First-principles data

- Ti2FeIn (P4/mmm), (110) surface, 4.1 Å film: SevenNet-0 (machine-learned potential) surface energy 1.53 J/m2
- intermetallic CaSc$_{2}$In$_{3}$(110) surface (No. 123), 10.1 Å film: r2SCAN work function 3.63 eV